At the r2SCAN level, a (100) slab of Fr2AsOF5 (space group I4mm, no. 107) (6.4 Å film) shows a computed energy gap of 4.2 eV.
At the LDA level, a 2D sheet of SnTa2HfSe8 (space group P2/m, no. 10) (2 layers) shows an E_vac − EF of 5.5 eV.
At the r²SCAN+rVV10 level, a (110) slab of CuAgCo (space group C2/m, no. 12) (10.1 Å film) (remark: doubtful: it includes the strain energy of another functional's geometry) shows a surface energy γ of 1.7 J m-2.
At the PET-OMat-S (machine-learned potential) level, a neutral Hf-site vacancy in PdHfGe (space group P6_3mc, no. 186) (36-atom cell, from the pure elements) shows a ΔEf of 2.6 eV.
According to PBEsol, Ir substituting for Nb in palmierite-type Ba3Nb2O8 (space group R-3m) (1 in 4) has a computed E_LUMO − E_HOMO of 0.832 eV.
At the r2SCAN level, the (110) surface of CsUAuSe3 (space group Cmcm) (4.0 Å film) shows a max. atomic spin moment ms of 2.259 μB.
At the SG4 level, GaIn2Rh4Ti (space group P4/mmm, no. 123) shows a density of states within about 0.4 eV of the Fermi energy of 0.566 states/eV per atom.
At the HSE06 level, a (110) slab of AlIrMn2 (space group F-43m, no. 216) (6.2 Å film) shows a density of states within about 0.2 eV of the Fermi energy of 0.431 states/eV per atom, a spin polarization near EF of -22.80 % and a max. atomic spin moment ms of 4.336 μB.